{"formula": "fcc actinium", "xc": "CHGNet 0.3.0 (machine-learned potential)", "bulk modulus K [GPa]": 25}
{"formula": "Sr3ZrTi2O9 (strontium zirconium titanium oxide)", "sg": "Cmmm, no. 65", "xc": "rigid-ion Morse (force field)", "bulk modulus K [GPa]": 171}
{"formula": "LaLuO3 (lanthanum lutetium oxide)", "sg": "P3m1, no. 156", "xc": "GGA-PBEsol", "bulk modulus K [GPa]": 137}
{"formula": "Pb3C2Ge", "sg": "Imm2, no. 44", "xc": "PBE+D3", "bulk modulus K [GPa]": 58}